{"formula": "Ti2NbCo8Al", "sg": "Fmmm", "xc": "r2SCAN meta-GGA", "remark": "doubtful: the average over energy may be far from the value at the Fermi level itself, and can even change the other way", "near-Fermi-level density of states (DOS, window half-width ≈ 0.4 eV) [states/eV per atom]": 0.872}
{"formula": "PtAg₃", "sg": "Pm3̄m, No. 221", "case": "point defect Au_Pt, 1 in 8", "xc": "rSCAN", "near-Fermi-level density of states (DOS, window half-width ≈ 0.4 eV) [states/eV per atom]": 0.260}
{"formula": "Ni₂Au₃CuSn₆", "sg": "P3̄1m, No. 162", "case": "point defect Ag_Au (next to 2 Ni and 6 Sn), 1 in 9", "xc": "HSE06 hybrid DFT", "near-Fermi-level density of states (DOS, window half-width ≈ 0.4 eV) [states/eV per atom]": 0.321}
{"formula": "Ti₄Mo₃Al₉", "sg": "P4/mmm, No. 123", "case": "point defect Mg_Ti (site 2 of 3), 1 in 8", "xc": "DFT (PBEsol)", "near-Fermi-level density of states (DOS, window half-width ≈ 0.4 eV) [states/eV per atom]": 0.654}
{"formula": "Al5AsTe4", "sg": "Immm", "xc": "HSE06 hybrid DFT", "near-Fermi-level density of states (DOS, window half-width ≈ 0.4 eV) [states/eV per atom]": 0.300}
{"formula": "CSiGe2", "sg": "Pmn21", "xc": "BEEF-vdW", "near-Fermi-level density of states (DOS, window half-width ≈ 0.4 eV) [states/eV per atom]": 0.052, "mixing enthalpy with respect to Pmmn CSi₃ and Pmmn CGe₃ [meV/atom]": 7.211}
{"formula": "SrWF₅", "sg": "C2/c, No. 15", "case": "point defect Nb_W, 1 in 4", "xc": "DFT (PBEsol)", "near-Fermi-level density of states (DOS, window half-width ≈ 0.4 eV) [states/eV per atom]": 0.809}
{"formula": "Sc2Rh4Pt2B", "sg": "I4/mmm", "case": "Cl substituting for B, 1 in 4", "xc": "r2SCAN+rVV10", "near-Fermi-level density of states (DOS, window half-width ≈ 0.4 eV) [states/eV per atom]": 0.586}